DFT results

formula, space group, case, theory, remark, result
GeSSe, -, atomically thin sheet, SCAN, doubtful, ionization potential 6.3 eV
MnFe3Pt4, I4/mmm, on the lattice of MnFe3Ni4, PBE, -, mean distance to the nearest neighbour 2.528 Å; mean distance from the Pt site to its 12 nearest neighbours 2.532 Å
SnO, -, sheet, PBEsol, -, calculated smallest direct gap 3.188 eV
BaZn2PAs, P3m1, -, MACE-MPA-0 (machine-learned potential), -, elastic constant C44 26.20 GPa; Poisson's ratio (Hill average) 0.286; longitudinal speed of sound in a polycrystal 4.300 km/s; transverse speed of sound in a polycrystal 2.353 km/s; elastic Debye temperature 271.8 K
VAsI, P-6m2, -, rev-vdW-DF2, -, magnetic moment 0.7 μB/atom
ordered Sn0.1Si0.9, I-4, -, LDA, -, calculated smallest direct gap 1.114 eV
B2 RuHf, Pm-3m, -, PET-MAD-S 1.6 (machine-learned potential), without LO-TO splitting, highest zone-center phonon 157 cm-1
wurtzite Si0.5Ge0.5, -, +4.5% biaxial strain in the (0001) plane, PET-OMAD-S (machine-learned potential), -, volume 23 Å³/atom
ordered SnS1.5Se0.5, Cm, -1.2% biaxial strain in the (100) plane, PBE+D3(BJ), -, longest distance from Sn to its first shell of neighbours 2.694 Å; strain normal to the (100) plane 0.972 %
Sn2LaTaO6, R-3, -, MACE-MPA-0+D3(BJ) (machine-learned potential), -, formation energy -2.5 eV/atom
Fe3SO6, R3, -, r2SCAN, -, formation energy -1.2 eV/atom
Hf2ZrTiO8, Pm, +4.5% biaxial strain in the (010) plane, PBEsol, -, longest distance from Ti to its first shell of neighbours 2.320 Å; strain normal to the (010) plane -2.793 %